DFT results

Crystal  Symmetry  Functional  V/N [Å3/atom]
CuZr<sub>4</sub>Ge  I422  r2SCAN  20